Calculated properties

formula & case & functional & atomic spin population (Voronoi partitioning) [electrons] \\
\hline
ZB GaAs & vanadium substitutional on gallium, charge -1, spin 3/2, about C3v symmetry, nucleus: As with 4 Ga at 2.44 to 2.45 Å, 6.31 Å from the atom with the most spin, mean of 3 alike & DD-PBE0 on HSE06 geometries & 0.012 \\